First-principles data

| formula | symmetry | case | method | result |
|---|---|---|---|---|
| Ca5Ag2Cd | Fmmm | Hg_Ag, 1 of 8 replaced | r2SCAN+SOC | density of states N(E) averaged over approximately E_F ± 0.4 eV 0.674 states/eV per atom |
| SrMg2PtGe | I4mm | neutral V_Ge, 25-atom simulation cell | DFT (r2SCAN) | density of states N(E) averaged over approximately E_F ± 0.4 eV 0.386 states/eV per atom |
| InGaCrAlO6 | R3 | - | DFT-LDA | hole effective mass m_h* harmonically averaged over directions 3.982 m0; arithmetic mean of the Voigt and Reuss shear moduli 107.8 GPa; E_VRH 279.0 GPa; elastic constant C11 402.7 GPa; elastic constant C12 182.1 GPa; elastic constant C13 143.0 GPa |
| C15 NbCr2 | - | Ag_Nb, 1 of 8 replaced | TPSS | density of states N(E) averaged over approximately E_F ± 0.4 eV 0.946 states/eV per atom |
| Ti2Fe3Ge2 | R3m | Pt_Fe (site 2 of 3), 1 of 12 replaced | DFT-LDA | density of states N(E) averaged over approximately E_F ± 0.4 eV 0.893 states/eV per atom; spin polarization P close to the Fermi level -30.14 %; net magnetic moment of the simulation cell (spin only) 4.198 Bohr magnetons; maximum spin magnetic moment on a single atom 0.937 Bohr magnetons |
| TiMo2NbC4 | C2/m | (010) surface, 7.7 Å film | PET-OMAD-S (machine-learned potential) | surface energy γ 3.0 J/m² |
| tantalum monoboride | Cmcm | substitutional vanadium impurity at the Ta site, 1 of 14 replaced | hybrid DFT (HSE06) | substitutional energy 0.3 eV |
| Ag2PdO2 | Immm | - | hybrid DFT (HSE06) | calculated bandgap energy 1.1 eV |